LDA gives the (001) surface of SrIrSi (P213) (9.7 Å film) (remark: doubtful: it includes the strain energy of another functional's geometry) a surface energy σ of 1.3 J m-2.

PBEsol predicts that the (110) surface plane of CsNa2Bi (Fm-3m) (11.5 Å thick) (remark: doubtful: the cells may differ in a second way, such as a distortion that only some of them made, so their differences needn't come from the stated change) has a surface energy σ of 0.2 J m-2.

r2SCAN predicts that neutral vanadium on the Si site (next to 2 Hf, 2 Si, 2 Ti and 2 V) in HfTi2VSi8 (P1) (36-atom host supercell) has an average DOS within approximately ±0.4 eV of the Fermi level of 0.368 states/eV per atom.

WC predicts that the (100) surface of VWMoGe6 (Fmm2) (9.3 Å film) has a work function of 4.4 eV.

PBEsol gives neutral Al on the Ag site (site 1 of 2) in AgAl (P21/m) (32-atom host supercell) an average DOS within approximately ±0.4 eV of the Fermi level of 0.241 states/eV per atom.

OFR2 predicts that ScTi2Ni3 (P4/mmm) has an average DOS within approximately ±0.4 eV of the Fermi level of 0.996 states/eV per atom.

HSE06 predicts that a (010) film of La3Au2As4 (about 8 Å thick (on the ordered crystal's own axes), with Sb for the outermost As) has a work function of 4.3 eV.

PBEsol+D3(BJ) gives ordered Al0.25Ga0.75GeSe (Pm) an effective mass of electrons of 0.07 mₑ.

optB88-vdW predicts that a vanadium substitutional on Pd in FeSi-type PdAl (doped with 3.12% vanadium) (remark: doubtful) has an average DOS within approximately ±0.4 eV of the Fermi level of 0.319 states/eV per atom.

PBEsol+D3(BJ) gives a 2D sheet of BiSb2GaTe6 (Cm) (2L) a conduction band minimum below the vacuum level of 4.4 eV.

PBEsol predicts that Sn substituting for Al (site 3 of 4) in Ti3Al7 (P-1) (1 in 21) has a substitution energy E_sub of 0.6 eV.

PBEsol gives neutral Hf on the Ta site in HfZr2TaN4 (P-6m2) (32-atom host supercell) an average DOS within approximately ±0.4 eV of the Fermi level of 0.309 states/eV per atom.

PET-MAD-S 1.6 (machine-learned potential) predicts that Fr3K2AgSb2 (R-3m) has a single-crystal elastic constant C11 of 32.87 GPa, a single-crystal elastic constant C12 of 14.74 GPa, a single-crystal elastic constant C13 of 8.65 GPa, a single-crystal elastic constant C33 of 37.72 GPa and a single-crystal elastic constant C44 of 0.55 GPa.

PBEsol predicts that the neutral La vacancy in La2Au3GaAl4 (P-4m2) (30-site supercell, all Δμ = 0 relative to the elemental phases) has an energy of formation of 4.3 eV.

LDA predicts that the neutral Ga vacancy in In2GaSe3 (C2/m) (36-atom host supercell) has a M_tot per cell of 1 μB and a highest spin moment of any atom of 0.515 μB.

PBEsol predicts that the (10-10) surface plane of Sr6RhSb2 (P-62m) (15.0 Å thick) has a work function of 2.5 eV.

PET-OMAD-S (machine-learned potential) gives the (001) surface of CdAs2 (P21/c) (4.1 Å film) a surface energy σ of 0.4 J m-2.

LDA predicts that PtCuAl (F-43m) has an average DOS within approximately ±0.2 eV of the Fermi level of 0.355 states/eV per atom and an average band velocity magnitude at E_F of 8.664 10⁵ m/s.

HSE06 predicts that an I substitutional on S (site 4 of 4) in Cd5ZnS6 (R3) (1 of 12 replaced) (remark: doubtful: it includes the strain energy of another functional's geometry) has a substitution energy E_sub of 1.8 eV.

HSE06 gives a Zn substitutional on Al in NiCuAl2 (Fm-3m) (1 of 16 replaced) (remark: doubtful: it includes the strain energy of another functional's geometry) a substitution energy E_sub of 0.5 eV.

mBEEF predicts that the (11-20) surface of CsRbY2Se4 (P-6m2) (8.4 Å film) has a conduction band minimum below the vacuum level of 1.9 eV.

LDA gives an As substitutional on Cd in Ag2CdSiS4 (Pmn21) (1 of 4 replaced) a M_tot per cell of 1 μB and a highest spin moment of any atom of 0.550 μB.

optB88-vdW gives HfS2 (C2/m) a cell volume per atom of 23 A^3/atom.

SG4 gives a W substitutional on Ta in Ta2Nb4Si5 (C2/c) (1 of 8 replaced) (remark: doubtful: it includes the strain energy of another functional's geometry) a substitution energy E_sub of 0.5 eV.

r2SCAN+D4 gives the neutral S vacancy (next to 3 Al and 1 Zn) in ZnAl5S8 (I-4m2) (28-site supercell, all Δμ = 0 relative to the elemental phases) (remark: doubtful: it includes the strain energy of another functional's geometry) an energy of formation of 3.8 eV.

MACE-MPA-0 (machine-learned potential) gives the (0001) surface plane of Au3In3Sb (R-3) (11.2 Å thick) a surface energy σ of 0.4 J m-2.

HSE06 predicts that the (010) surface plane of Ba2Ir2BGe2 (C2/m) (4.3 Å thick) has a calculated band-gap energy of 0.0 eV.

HSE06 predicts that a (010) film of Cu3GeO4 (about 11 Å thick (on the ordered crystal's own axes), with Se for the outermost O) has an average DOS within approximately ±0.2 eV of the Fermi level of 0.079 states/eV per atom, a spin polarization P close to the Fermi level of -36.77 % and a highest spin moment of any atom of 0.433 μB.

PBEsol gives a neutral Cr-on-P antisite (9-fold site) in MgCr6P4 (P-6m2) (33-atom cell, from the pure elements) an energy of formation of 3.3 eV.

HSE06 gives the neutral Ge vacancy (12-fold site) in Sc10Ge4N3 (I4/mmm) (34-site supercell, all Δμ = 0 relative to the elemental phases) (remark: doubtful: it includes the strain energy of another functional's geometry) an energy of formation of 3.8 eV.

r2SCAN predicts that Ag4Cd2SnGeS8 (Pm) has a formation energy of -0.5 eV/atom.

HSE06 gives a neutral Y-on-Ra antisite in Ra2YMoO6 (Fm-3m) (30-atom cell) an average DOS within approximately ±0.4 eV of the Fermi level of 0.367 states/eV per atom.